Zn2NiRh (space group Fm-3m, #225) by r2SCAN meta-GGA -> a 5.846 Å, theoretical density 9.717 g/cm³, mean nearest-neighbour distance 2.532 Å
Al3FeZrY (space group R3m, #160) by HSE06 hybrid DFT -> total magnetic moment per atom 0.4 Bohr magnetons per atom
Ge3Sb2SeTe5 (space group R3m, #160) by rVV10 -> average volume per atom 31 Å³ per atom
Cs3FrI4 (space group Cmmm, #65) by DFT (PBEsol) -> lowest zone-center optical phonon frequency (negative if imaginary) 17.79 cm-1, mean electronic dielectric constant ε∞ 2.895, directionally averaged long-wavelength refractive index 1.702
PtB (space group P63/mmc, #194) by DFT-LDA -> density of states within about 0.2 eV of the Fermi energy 0.499 states/eV per atom, mean magnitude of the group velocity on the Fermi surface 5.308 10⁵ m/s
ordered Mg0.25Cd0.25Zn0.5Te0.5Se0.5 (space group C2, #5) by r2SCAN meta-GGA -> mean electronic dielectric constant ε∞ 6.431, directionally averaged long-wavelength refractive index 2.536
RhPt3 (space group Pm-3m, #221) by r2SCAN meta-GGA -> density of states within about 0.4 eV of the Fermi energy 1.533 states/eV per atom, Γ-point frequency of the computational cell's topmost phonon branch 211.9 cm-1
CuMoNbTi (space group F-43m, #216), +0.5% equibiaxial strain in (001) by PET-MAD-S 1.6 (machine-learned potential) (remark: without LO-TO splitting) -> top zone-centre optical mode 237 cm-1
ZrMnAu2Se4 (space group Fmm2, #42) by PBEsol+U -> calculated energy band gap 0.7 eV
MgCd2Ir9 (space group Imm2) by r2SCAN meta-GGA -> density of states within about 0.4 eV of the Fermi energy 0.616 states/eV per atom, Γ-point frequency of the computational cell's topmost phonon branch 327.6 cm-1, alloy formation enthalpy from the Imm2 parent compounds MgIr3 and CdIr3 -4.675 meV per atom
NiRhP (space group P4/nmm, #129) by r2SCAN meta-GGA -> bulk resistivity at room temperature 19 μΩ-cm
VMgI4 (space group R-3m, #166) by rVV10 (remark: without LO-TO splitting) -> top zone-centre optical mode 268 cm-1
ordered Mg0.5Zn0.5BeS2 (space group P-42m, #111), +1% equibiaxial strain in (001) by DFT (PBEsol) (remark: without LO-TO splitting) -> top zone-centre optical mode 550 cm-1
Sn2PbSiO8 (space group Cmmm) by r2SCAN meta-GGA -> isotropic aggregate VS 3.714 km s⁻¹, θD from the mean sound velocity 548.9 K
RbScTe2 (space group R-3m), +1% uniaxial strain along [1-100], other dimensions held by PET-OMat-S (machine-learned potential) -> strain energy Es 0.559 meV per atom, σ_uniaxial (tensile > 0) 0.515 GPa
RbBrCl2 (space group R-3m) by PET-MAD-S 1.6 (machine-learned potential) -> VRH shear modulus G 6.40 GPa, aggregate Young's modulus Y (VRH) 16.57 GPa, C11 22.67 GPa, C12 10.89 GPa, C13 4.88 GPa, C33 34.01 GPa
BiCdBaK2Sb (space group I212121, #24) by vdW-DF3-opt1 -> average volume per atom 38 Å³ per atom
ordered Ga0.5Al0.5N (space group P3m1, #156), +1.2% equibiaxial strain in (10-10) by DFT (PBEsol) -> strain energy Es 3.531 meV per atom, mean in-plane normal stress in the tension-positive convention 4.630 GPa
delafossite CuScO2 (space group R-3m) by DFT (PBEsol) -> formation energy per atom -2.4 eV per atom
CdSiN2 (space group I-42d, #122) by HSE06 hybrid DFT -> calculated minimum direct band gap 3.670 eV
Al4FeCr3 (space group P4/mmm, #123) by AM05 (remark: not the ground state) -> total magnetic moment per atom 1.1 Bohr magnetons per atom
AlHg3La (space group I4mm, #107), +0.5% equibiaxial strain in (001) by r2SCAN meta-GGA -> lowest zone-center optical phonon frequency (negative if imaginary) 32.03 cm-1
ZnSiO3 (space group R3c, #161) by WC (remark: doubtful: it includes the strain energy of another functional's geometry) -> formation energy per atom -2.1 eV per atom; vs observed: ZnSiO3 (phase not stated): formation enthalpy -1260 kJ/mol (298 K)
Zr3Ba4O10 (space group I4/mmm, #139) by HISS (remark: doubtful) -> harmonic mean of the directional hole effective masses 1.363 mₑ
In2SiO5 (space group Cmcm, #63) by PET-OMAD-S (machine-learned potential) -> lowest zone-center optical phonon frequency (negative if imaginary) -184.3 cm-1
ZrSe3 (space group P21/m, #11), uniaxially strained by -1% along [010] by HSE06+D3(BJ) -> calculated energy band gap 0.6 eV; vs observed: unstrained ZrSe3 (ZrSe3 type, P21/m): optical gap 1.25 eV
LaSc2Ga2 (space group I4/mmm) by r2SCAN meta-GGA -> density of states within about 0.2 eV of the Fermi energy 0.701 states/eV per atom
Al3B2P4Sb (space group R3m, #160) by DFT (PBEsol) (remark: without LO-TO splitting) -> top zone-centre optical mode 726 cm-1
VMo2N3 (space group Amm2, #38) by SevenNet-0 (machine-learned potential) (remark: without LO-TO splitting) -> top zone-centre optical mode 542 cm-1
TiSiC2 (space group R3m, #160), external pressure of 6 GPa by DFT (PBEsol) -> lowest zone-center optical phonon frequency (negative if imaginary) 158.8 cm-1, average lattice thermal conductivity at room temperature 105.2 W/mK, lattice thermal conductivity κ⊥ (normal to c) at room temperature 130.7 W/mK, phonon thermal conductivity along the c-axis at room temperature 54.10 W/mK, κl,avg (300 K, no isotope scattering) 116.4 W/mK
InYSn2 (space group P4/mmm) by r2SCAN meta-GGA -> formation energy per atom -0.5 eV per atom
GaTi2P (space group Cmcm, #63), cell parameters taken from Zr2GaP by r2SCAN meta-GGA -> density of states within about 0.2 eV of the Fermi energy 0.709 states/eV per atom